First-principles data

When the (11-20) surface plane of AgCo in No. 187 (film 6.8 angstroms in thickness) is calculated with RPBE (remark: doubtful: it includes the strain energy of another functional's geometry), the specific surface energy is 0.75 J m-2.
When the (111) surface plane of Pt3V in No. 221 (film 6.7 angstroms in thickness) is calculated with revPBE (remark: doubtful: it includes the strain energy of another functional's geometry), the specific surface energy is 1.50 J m-2.
When the (11-20) surface plane of molybdenum mononitride (MoN) in No. 194 (film 4.2 angstroms in thickness) is calculated with r²SCAN, the specific surface energy is 2.56 J m-2.
We ran PET-MAD-S 1.6 (machine-learned potential) on the (10-10) surface plane of AgScGe in No. 189 (film 15.7 angstroms in thickness) and found that its specific surface energy is 1.52 J m-2.
When the (010) surface plane of IrWO4 in No. 65 (film 9.9 angstroms in thickness) is calculated with DFT-LDA, the specific surface energy is 1.33 J m-2.
We ran MACE-MPA-0 (machine-learned potential) on the (010) surface plane of ordered TaAs0.5P0.5 in No. 44 (film 5.1 angstroms in thickness) and found that its specific surface energy is 2.21 J m-2.
When the (100) surface plane of PtTiSi2 in No. 31 (film 7.1 angstroms in thickness) is calculated with PET-MAD-S 1.6 (machine-learned potential), the specific surface energy is 1.34 J m-2.
We ran PET-OMat-S (machine-learned potential) on the (11-20) surface plane of YKS2 in No. 166 (film 8.1 angstroms in thickness) and found that its specific surface energy is 0.61 J m-2.
When the (010) surface plane of CdNiPt2 in No. 12 (film 6.9 angstroms in thickness) is calculated with PET-OMat-S (machine-learned potential), the specific surface energy is 1.48 J m-2.
When the (100) surface plane of manganese monophosphide (MnP) in No. 62 (film 10.3 angstroms in thickness) is calculated with SevenNet-l3i5 (machine-learned potential), the specific surface energy is 2.27 J m-2.
When the (100) surface plane of Cu2CeSiGe in No. 107 (film 4.1 angstroms in thickness) is calculated with PBE+D3 (remark: doubtful: it includes the strain energy of another functional's geometry), the specific surface energy is 1.83 J m-2.
When the (010) surface plane of ordered Hf0.5Ti0.5Si2 in No. 38 (film 5.4 angstroms in thickness) is calculated with GGA-PBEsol (remark: doubtful: it includes the strain energy of another functional's geometry), the specific surface energy is 2.34 J m-2.
When the (100) surface plane of rutile tin(IV) oxide (film 4.8 angstroms in thickness) is calculated with GGA-PBEsol, the specific surface energy is 1.27 J m-2.
We ran GGA-PBE on the (110) surface plane of zircon-type gadolinium orthovanadate (film 10.3 angstroms in thickness) and found that its specific surface energy is 0.67 J m-2.
We ran EAM (force field) on the (001) surface plane of CuAl2 in No. 12 (film 18.0 angstroms in thickness) and found that its specific surface energy is 1.11 J m-2.
We ran CHGNet 0.3.0 (machine-learned potential) on the (001) surface plane of β-iron monoboride (film 8.0 angstroms in thickness) and found that its specific surface energy is 1.66 J m-2.
When the (110) surface plane of NbZrCN in No. 123 (film 9.1 angstroms in thickness) is calculated with GGA-PBE, the specific surface energy is 1.24 J m-2.
We ran MACE-MPA-0+D3(BJ) (machine-learned potential) on the (110) surface of TiSnS4 in Imma (7.6 Å film) and found that its specific surface energy is 0.58 J m-2.
We ran PET-MAD-S 1.6 (machine-learned potential) on the (10-10) surface plane of Sn2CdAu in No. 164 (film 15.6 angstroms in thickness) and found that its specific surface energy is 0.64 J m-2.
We ran GGA-PBEsol on the (11-20) surface plane of 2H-silver aluminium oxide (film 5.8 angstroms in thickness) and found that its specific surface energy is 1.27 J m-2.
When the (110) surface of AgSe in F-43m (19.0 Å film) is calculated with PW91 (remark: doubtful: it includes the strain energy of another functional's geometry), the specific surface energy is 0.25 J m-2.
We ran PET-OMat-S+D3(BJ) (machine-learned potential) on the (11-20) surface plane of ordered Mg0.25Zn0.75O in No. 156 (film 8.1 angstroms in thickness) and found that its specific surface energy is 1.34 J m-2.
When the (001) surface of rock-salt ZrC in Fm-3m (7.1 Å film) is calculated with GGA-PBEsol (remark: doubtful: it includes the strain energy of another functional's geometry), the specific surface energy is 1.85 J m-2. Experimentally, ZrC (Fm-3m) has a mean surface energy of 0.9 J/m².
We ran PBEsol+D3 on the (100) surface plane of In3AsSb2 in No. 44 (film 6.9 angstroms in thickness) (remark: doubtful: it includes the strain energy of another functional's geometry) and found that its specific surface energy is 0.64 J m-2.